Simulation summary

tetragonal CuNa3H4 (I-42m) by HSE06 → formation energy -0.15 eV/atom
orthorhombic ordered Mg0.5Zn0.5F2 (Cmmm) by r²SCAN → formation energy -3.21 eV/atom
tetragonal InBe2LiTe4 (I-4) by r²SCAN+rVV10 → formation energy -0.58 eV/atom
orthorhombic CoBe2Te3 (Imm2) by r²SCAN+rVV10 → formation energy -0.28 eV/atom
orthorhombic NiCs2Te2 (Cmmm) by r²SCAN+rVV10 → formation energy -0.85 eV/atom
cubic Pb8CuCs7 (Pa-3) by r²SCAN+rVV10 → formation energy -0.30 eV/atom
dimorphite (As4S3) (Pnma) by r²SCAN+rVV10 → formation energy -0.12 eV/atom
Na2SbBr5 (P-1) by r²SCAN+rVV10 → formation energy -1.21 eV/atom
tetragonal ZnNb3Ti (P4mm) by r²SCAN → formation energy -0.07 eV/atom
K6(O2)Br4 (R-3c) by r²SCAN+rVV10 → formation energy -1.63 eV/atom
monoclinic CdAu2P8 (P21/c) by r²SCAN → formation energy -0.09 eV/atom
orthorhombic Sn3HfO8 (Cmmm) by r²SCAN → formation energy -2.33 eV/atom
chalcopyrite GaCuTe2 by r²SCAN+rVV10 → formation energy -0.32 eV/atom; vs expt.: formation enthalpy = -168.2 kJ/mol
trigonal Be2Ni2P (P-3m1) by r²SCAN → formation energy -0.26 eV/atom
cubic ordered In0.5Ga0.5F3 (Pn-3) by r²SCAN → formation energy -2.85 eV/atom
tetragonal NpCs2O4 (I4/mmm) by r²SCAN+U → formation energy -2.65 eV/atom; vs expt.: formation enthalpy = -1788.1 kJ/mol (298.15 K)
Fe2MnGa (P4/mmm) by r²SCAN → formation energy -0.11 eV/atom
hexagonal BiRhLi (P63/mmc) by r²SCAN → formation energy -0.30 eV/atom
cubic Pt4TiSc3 (Im-3m) by PBEsol → formation energy -1.08 eV/atom
monoclinic Sb3BO6 (P21) by HSE06 → formation energy -1.56 eV/atom
tetragonal TeSeO4 (P42/n) by HSE06+D3 → formation energy -0.82 eV/atom
monoclinic RuTa2KTe3 (P21/m) by vdW-DF3-opt2 → formation energy -0.51 eV/atom
orthorhombic V3CdHgAgSr2O12 (Ibca) by r²SCAN → formation energy -2.30 eV/atom
triclinic CuGd3O6 (P-1) by r²SCAN+U → formation energy -3.02 eV/atom